First-principles data

| Crystal | Space group | Case | Functional | Remark | Result | measured |
|---|---|---|---|---|---|---|
| 3R-molybdenum(IV) selenide | - | +2% strain along [0001], no Poisson relaxation | r2SCAN+D3(BJ) | - | conduction-band effective mass 0.63 m₀ | MoSe2 (P63/mmc): electron mass = 0.8 m_e (monolayer) |
| Mn4Ti5W | P4/mmm | under 4 GPa pressure | DFT-HSE06 | - | density of states within about 0.2 eV of the Fermi energy 0.644 states/eV per atom | - |
| ordered GaTe0.5Se0.5 | P3m1 | - | PET-OMat-S+D3(BJ) (machine-learned potential) | without LO-TO splitting | highest Γ-point phonon frequency 285 cm⁻¹ | - |
| dicopper selenide | P-3m1 | - | DFT (LDA) | doubtful | mean magnitude of the group velocity on the Fermi surface 5.057 10⁵ m/s | - |
| As2CuK4Rb | R-3m | - | DFT-HSE06 | - | calculated energy gap 1.34 eV | - |
| Fe2Ga2O5 | P-3m1 | moments aligned ferromagnetically | DFT (LDA) | - | density of states within about 0.4 eV of the Fermi energy 0.449 states/eV per atom; DOS spin polarization near EF -77.99 %; maximum local spin moment 3.613 μB | - |
| Be2CdS3 | Cc | - | DFT-HSE06 | - | strong optical absorption onset E_onset at 10 μm⁻¹ 4.878 eV; reflectance at 589 nm 15.68 %; 589 nm refractive index 2.311; Im(ñ) at 589 nm 0.000; 193 nm refractive index 3.102; Im(ñ) at 193 nm 0.964 | - |
| GeO3Si | Pm-3m | - | DFT-PBEsol | - | mean atomic volume 9.2 A^3/atom | - |